Simulation summary

formula & case & functional & remark & removal energy (at the easiest site found, with any ligands taken from the surface) [eV] \\
\hline
Cl-exchanged Si(110):H (one H per top Si atom) with 9.6 H per nm² converted to Cl & removal of one surface atom as SiCl4(g), cell area 1.25 nm² & r2SCAN+rVV10 & not checked against measurements; an upper bound & 3.16 \\
initially bare Cu(100), after adsorbing 7.9 H per nm² & removal of one surface atom as CuH(g), 1.01 nm² cell & rev-vdW-DF2//r2SCAN+rVV10 & not checked against measurements; a rebuilt layer, which a real surface needn't reach; an upper bound & 3.37 \\